Simulation summary

* NH3 adsorbed on chlorinated monoclinic HfO2(-111), with 2.3 terminal Cl and 6.9 bridging Cl per nm², coverage 0.76 per nm², intact: r²SCAN+rVV10 (remark: not checked against measurements) adsorption energy E_ads (negative = exothermic) -0.67 eV
* CH3I adsorbed on Al-terminated γ-TiAl(110): RPBE//rev-vdW-DF2 (remark: the same calculation in rev-vdW-DF2 missed its lab check) E_ads (negative if bound) -0.01 eV, formation energy E_f with respect to gaseous CH4, HI and H2 0.73 eV
* H2(ads) on O-precovered Ru(10-15) with an O areal density of 11.8 × 10^14 cm⁻², A = 1.35 nm²: rev-vdW-DF2 (remark: this method missed its lab check on clean surfaces; the search may have missed a lower arrangement of the layer) E_ads (negative if bound) -0.34 eV
* SiMe3(NHSiMe3) adsorbed on α-cristobalite SiO2(101) with 4.9 Si-CH3 per nm², associative (non-dissociative) adsorption at 0.61 nm⁻²: rev-vdW-DF2//r²SCAN+rVV10 (remark: not checked against measurements) adsorption energy E_ads (negative = exothermic) -0.44 eV
* 3-hexyne adsorbed on amorphous Al2O3 with 7.2 OH per nm², coverage 0.45 per nm², intact: HSE06-D3//r²SCAN+rVV10 (remark: not checked against measurements; one small patch, and a learned potential made the glass; the surface is metastable, as it has a lower form; a bond of the surface opens) adsorption energy E_ads (negative = exothermic) -0.87 eV
* atomic N adsorbed on hydroxylated monoclinic ZrO2(-111) (bridging OH: 4.5 nm⁻²), coverage of 0.75 nm⁻²: RPBE-D3//r²SCAN+rVV10 (remark: not checked against measurements) adsorption energy E_ads (negative = exothermic) -1.53 eV, adsorption energy with respect to 1/2 N2(g) 3.52 eV
* Al(CH3)3 on Rh(111): RPBE//rev-vdW-DF2 (remark: the same calculation in rev-vdW-DF2 missed its lab check) E_ads (negative if bound) -0.86 eV, formation energy referenced to solid Al and gas-phase CH4 and H2 1.24 eV
* HfCl4 on β-Si3N4(0001) with 6.0 Si-H and 6.0 NH per nm², associative (non-dissociative) adsorption at 0.67 nm⁻²: CCSD(T)-corrected RPA+rSE//r²SCAN+rVV10 (remark: not checked against measurements) adsorption energy E_ads (negative = exothermic) -0.62 eV
* HfCp2Cl2 adsorbed on Mo(110), with half a layer of O in threefold hollows (2×1), coverage 0.89 per nm², intact: r²SCAN+rVV10 (remark: not checked against measurements) adsorption energy E_ads (negative = exothermic) -1.89 eV
* Ni(iPr-dad)2 adsorbed on Al/Ni-terminated NiAl(110), iPr-dad: 1,4-diisopropyl-1,4-diazabutadiene: RPBE//rev-vdW-DF2 (remark: the same calculation in rev-vdW-DF2 missed its lab check) E_ads (negative if bound) 0.45 eV, formation energy w.r.t. Ni(s) + CH4(g) + NH3(g) + H2(g) 19.95 eV
* adsorption system AlH3(N(CH3)3) on copper (111): RPBE//rev-vdW-DF2 (remark: the same calculation in rev-vdW-DF2 missed its lab check) E_ads (negative if bound) -0.54 eV, formation energy w.r.t. Al(s) + CH4(g) + NH3(g) + H2(g) 2.83 eV
* MoF5 on Si-terminated tetragonal MoSi2(112) in the presence of preadsorbed hydrogen (7.3 × 10¹⁴ atoms/cm²), A = 1.24 nm²: r²SCAN+rVV10//rev-vdW-DF2 (remark: the same calculation in rev-vdW-DF2 missed its lab check on clean surfaces; the surface itself rearranges; the layer rearranges into a higher form than its reference, and a lower one may exist) E_ads (negative if bound) -2.99 eV, adsorption energy penalty vs. the clean surface (positive = weaker binding) 0.43 eV
* Cu(acac)2 adsorbed on Al-terminated θ-CuAl2(001) precovered with 21.9 Cu per nm², 1.83 nm² cell, acac: acetylacetonate: rev-vdW-DF2 (remark: this method missed its lab check on clean surfaces; the surface itself rearranges; the layer rearranges into a lower form than its reference; an adsorbed state may be short-lived; it may split as it lands; the layer is metastable) E_ads (negative if bound) -3.46 eV
* SiF4 adsorbate on a clean AlN(10-10) substrate, associative (non-dissociative) adsorption at 1.08 nm⁻²: HSE06-D3//r²SCAN+rVV10 (remark: not checked against measurements; at best metastable, as a reacted form is lower in r2SCAN+rVV10) adsorption energy E_ads (negative = exothermic) -0.74 eV
* ZrCl4 adsorbed on the clean anatase TiO2(101) surface, associative (non-dissociative) adsorption at 0.86 nm⁻²: RPBE-D3//r²SCAN+rVV10 (remark: not checked against measurements) adsorption energy E_ads (negative = exothermic) -1.64 eV
* ZrCp(NMe2)3 adsorbed on Si(100)-(2×1), with one H on each dimer atom, associative (non-dissociative) adsorption at 0.85 nm⁻²: r²SCAN+rVV10 (remark: not checked against measurements) adsorption energy E_ads (negative = exothermic) -0.68 eV
* RuO4 adsorbate on a clean RuAl(110) substrate, associative (non-dissociative) adsorption at 1.00 nm⁻²: rev-vdW-DF2 (remark: the same calculation in r2SCAN+rVV10 missed its lab check; partly dissociated, with a bond stretched by over 18%; at best metastable, as a reacted form is lower in r2SCAN+rVV10) adsorption energy E_ads (negative = exothermic) -5.37 eV
* clean Ni(111) surface with adsorbed ethanol, associative (non-dissociative) adsorption at 1.20 nm⁻²: vdW-DF2 (remark: the same calculation in r2SCAN+rVV10 missed its lab check) adsorption energy E_ads (negative = exothermic) -0.51 eV
* Zr(NMe2)4 adsorbed on a free monolayer of MoS2, with one top S in 16 missing, associative (non-dissociative) adsorption at 0.72 nm⁻²: HSE06-D3//r²SCAN+rVV10 (remark: not checked against measurements; the gap nearly closes, so it's sensitive to the cell and method; a bond of the surface opens) adsorption energy E_ads (negative = exothermic) -1.25 eV
* HBr-adsorbed hydroxylated bixbyite Y2O3 (111) surface, 3.1 bridging OH groups/nm², associative (non-dissociative) adsorption at 0.52 nm⁻²: HSE06-D3//r²SCAN+rVV10 (remark: not checked against measurements; at best metastable, as a reacted form is lower in r2SCAN+rVV10) adsorption energy E_ads (negative = exothermic) -0.46 eV
* SiF3N(CH3)2 adspecies on the Si termination of TaSi2(10-12): optB88-vdW//rev-vdW-DF2 (remark: the same calculation in rev-vdW-DF2 missed its lab check) E_ads (negative if bound) -0.67 eV, formation energy with gas-phase CH4, NH3, SiH4, HF and H2 molecules as reference -3.45 eV
* AsH3 adsorbed on amorphous InGaZnO4 with 6.9 OH per nm², coverage 0.86 per nm², intact: r²SCAN+rVV10 (remark: not checked against measurements; one small patch, and a learned potential made the glass; the surface is metastable, as it has a lower form) adsorption energy E_ads (negative = exothermic) -0.45 eV
* C2H2 adsorbed on Ni/Si-terminated NiSi(010) (axes b < a < c): rev-vdW-DF2 (remark: this method missed its lab check) E_ads (negative if bound) -2.76 eV, ΔE_form (ref. CH4(g) and H2(g)) 1.74 eV
* Mo(CO)6 adsorbed on the clean Pt(111) surface, associative (non-dissociative) adsorption at 0.94 nm⁻²: rev-vdW-DF2 (remark: the same calculation in r2SCAN+rVV10 missed its lab check; at best metastable, as a reacted form is lower in r2SCAN+rVV10) adsorption energy E_ads (negative = exothermic) -2.37 eV
* SiHMe3 adsorbed on hydroxylated hexagonal La2O3(0001), with 10.0 OH per nm², coverage 0.83 per nm², intact: rev-vdW-DF2//r²SCAN+rVV10 (remark: not checked against measurements; one of several forms of this termination; the surface is metastable, as it has a lower form) adsorption energy E_ads (negative = exothermic) -0.42 eV
* NH2 adsorbed on bare GaN(10-10), coverage 1.01 per nm², intact: RPBE-D3//r²SCAN+rVV10 (remark: not checked against measurements) adsorption energy E_ads (negative = exothermic) -1.98 eV
* InMe3 adsorbed on hydroxylated wurtzite ZnO(0001), with 5.6 bridging OH per nm², associative (non-dissociative) adsorption at 0.92 nm⁻²: rev-vdW-DF2//r²SCAN+rVV10 (remark: not checked against measurements; the slab has an unscreened polarization field; at best metastable, as a reacted form is lower in r2SCAN+rVV10; a bond of the surface opens) adsorption energy E_ads (negative = exothermic) -1.12 eV
* AlMe2Cl adsorbed on a free monolayer of WS2, coverage 0.72 per nm², intact: r²SCAN+rVV10 (remark: not checked against measurements; counts from the monomer, though the vapour can be largely dimers) adsorption energy E_ads (negative = exothermic) -0.55 eV
* CH3CHCH2 adsorbed on Co/Si-terminated CoSi(100) precovered with 15.4 Si per nm², 1.17 nm² cell: RPBE//rev-vdW-DF2 (remark: the same calculation in rev-vdW-DF2 missed its lab check on clean surfaces; the surface itself rearranges) E_ads (negative if bound) -0.95 eV, adsorption energy penalty vs. the clean surface (positive = weaker binding) -0.47 eV
* clean p(2×2) Ge(100) with tilted (buckled) surface dimers and adsorbed C2H4, associative (non-dissociative) adsorption at 0.78 nm⁻²: r²SCAN+rVV10 (remark: this method missed its lab check) adsorption energy E_ads (negative = exothermic) -1.44 eV
* H2 on clean C54-TiSi2(001), associative (non-dissociative) adsorption at 0.64 nm⁻²: rev-vdW-DF2 (remark: not checked against measurements; the thin slab distorts; the surface is metastable, as it has a lower form) adsorption energy E_ads (negative = exothermic) -0.39 eV
* CO precursor or reactant on an unpassivated β-Mo2N(001) surface, associative (non-dissociative) adsorption at 0.69 nm⁻²: r²SCAN+rVV10 (remark: this method missed its lab check; the surface is metastable, as it has a lower form) adsorption energy E_ads (negative = exothermic) -2.03 eV